Simulation summary

When a slab model of the (001) surface of NiIr2Ge4 (about 11 Å thick, orientation given in the ordered crystal's axes, with cobalt in place of the outermost iridium) is calculated with HISS, the average DOS within approximately ±0.2 eV of the Fermi level is 0.359 states/eV per atom. We ran vdW-DF3-opt2 on zinc incorporated on the aluminum sublattice (site 1 of 2) in ordered Ga0.25Al0.75P (Pmm2) (on 1 of 12 sublattice sites) (remark: doubtful: it includes the strain energy of another functional's geometry) and found that its ΔE_sub is 1.55 eV. We ran hybrid DFT (HSE06) on carbon incorporated on the nitrogen sublattice (site 1 of 5) in Al5InN5As (P3m1) (on 1 of 15 sublattice sites) and found that its average DOS within approximately ±0.4 eV of the Fermi level is 0.048 states/eV per atom. We ran HISS on GaY2Te(001) (Cmcm) (10.3 Å thick) and found that its vacuum work function is 3.00 eV. When Pd3PtAs (C2/m) is calculated with DFT (PBEsol), the average DOS within approximately ±0.4 eV of the Fermi level is 0.510 states/eV per atom. When the neutral boron interstitial in GaZn8Mg3 (Cm) (36-atom supercell, referenced to the pure elements) is calculated with DFT (PBEsol), the formation energy E_f is 1.61 eV. We ran r2SCAN+D4 on In2ZnLaMg (I-4m2) and found that its average DOS within approximately ±0.4 eV of the Fermi level is 0.318 states/eV per atom. When a neutral Al-on-Co antisite in CoGa4Al (I4/mcm) (24-atom cell) is calculated with hybrid DFT (HSE06), the average DOS within approximately ±0.4 eV of the Fermi level is 0.224 states/eV per atom. We ran DFT (r2SCAN) on TeO2(010) (Fdd2) (10.6 Å thick) and found that its ionization potential (IP) is 6.11 eV. When antimony incorporated on the tantalum sublattice in Heusler AlCo2Ta (on 1 of 8 sublattice sites) is calculated with DFT (r2SCAN), the a-axis length is 5.930 angstrom, the doped-site bond distance d_avg, averaged over the 8 nearest neighbours is 2.582 angstrom and the relative change in volume per atom is 0.473 %. We ran vdW-DF2 on Al5Ni2Co2Ru(010) (Amm2) (6.0 Å thick) and found that its magnetic moment is 0.00 μB per atom. We ran DFT (r2SCAN) on a neutral manganese vacancy in a sheet of MnTaTe2 (32-atom simulation cell) and found that its average DOS within approximately ±0.4 eV of the Fermi level is 0.498 states/eV per atom, its electron spin polarization in an energy window around EF is 2.07 %, its total magnetic moment per cell is 10.71 Bohr magnetons and its maximum spin magnetic moment on a single atom is 2.836 Bohr magnetons. We ran DFT (r2SCAN) on yttrium incorporated on the tungsten sublattice in WC-type WN (on 1 of 18 sublattice sites) and found that its a-axis length is 2.868 angstrom and its doped-site bond distance d_avg, averaged over the 6 nearest neighbours is 2.318 angstrom. When CdMo4GeC2 (Amm2) is calculated with DFT (r2SCAN), the a-axis length is 13.30 angstrom, the b lattice parameter is 3.104 angstrom, the unit-cell parameter c is 5.375 angstrom, the mass density is 8.870 g/cm^3, the average nearest-neighbor distance ⟨dNN⟩ is 2.289 angstrom and the average distance from Cd to its 12 nearest neighbors is 3.063 angstrom. When MgZn5SSe5 (Pm) is calculated with DFT (PBEsol), the CBM effective mass is 0.11 mₑ. We ran DFT (PBEsol) on AuPtHf2 (P21/m) and found that its average DOS within approximately ±0.2 eV of the Fermi level is 0.563 states/eV per atom, its polycrystalline shear modulus in the Voigt-Reuss-Hill approximation is 49.81 GPa, its VRH Young's modulus is 136.3 GPa, its ν_VRH is 0.368, its polycrystalline P-wave velocity is 3.812 km s⁻¹ and its polycrystalline transverse sound velocity is 1.740 km s⁻¹. When Ge2PtSe2Te2 (C2/m) is calculated with HSE06+D3, the average layer-to-layer distance is 8.338 angstrom. When La3P2 (R-3m) is calculated with DFT (PBEsol), the formation energy from the elements is -1.20 eV per atom. We ran DFT (r2SCAN) on tin incorporated on the magnesium sublattice (site 4 of 4) in ordered Ba0.75Sr0.25Mg2 (R3m) (on 1 of 32 sublattice sites) and found that its a-axis length is 6.560 angstrom, its unit-cell parameter c is 32.09 angstrom, its doped-site bond distance d_avg, averaged over the 6 nearest neighbours is 3.253 angstrom and its relative change in volume per atom is -0.836 %. When Rh3YP(100) (I4mm) (5.9 Å thick) is calculated with vdW-DF-C09, the average DOS within approximately ±0.2 eV of the Fermi level is 0.672 states/eV per atom. When AgSrP(11-20) (P63/mmc) (8.7 Å thick) is calculated with HISS, the computed E_gap is 1.14 eV. When Zr2N (P-3m1) is calculated with PET-OMAD-S (machine-learned potential), the average volume per atom is 15.9 Å3/atom. We ran DFT (PBEsol) on a neutral scandium vacancy in CoSc2Si2 (P4/mbm) (30-atom simulation cell) and found that its average DOS within approximately ±0.4 eV of the Fermi level is 0.706 states/eV per atom. We ran SCAN+rVV10 on Pt2CoZr (I4/mmm) and found that its average DOS within approximately ±0.4 eV of the Fermi level is 0.436 states/eV per atom, its electron spin polarization in an energy window around EF is -16.50 % and its maximum spin magnetic moment on a single atom is 1.950 Bohr magnetons.